With r²SCAN, we obtain for HfTiB$_{4}$(1 0 0) surface in I-4m2 (slab thickness = 8.0 Å) a work function of 4.67 eV.

With HSE, we obtain for IrB(11-20) surface in P-6m2 (slab thickness = 7.5 Å) a work function of 5.45 eV.

Calculations on Zr$_{8}$NO$_{2}$(10-10) surface in P-3m1 (slab thickness = 17.5 Å) with HSE03 yield a work function of 3.15 eV.

Calculations on the (110) surface of Nb5Mo4Ru in P4/mmm (6.8 Å film) with GGA-PBEsol yield a work function of 4.68 eV.

Calculations on TiMoSn(1 1 0) surface in I4/mmm (slab thickness = 8.9 Å) with HSE yield a work function of 4.52 eV.

With GGA-PBEsol, we obtain for a two-dimensional crystal of MgZnBi (remark: doubtful) a work function of 3.93 eV.

Calculations on the (010) surface of Ti3Ru in Cmcm (17.7 Å film) with HSE yield a work function of 4.15 eV.

Calculations on the (11-20) surface of Co4PtNi3 in R3m (5.1 Å film) with GGA-PBEsol yield a work function of 4.67 eV.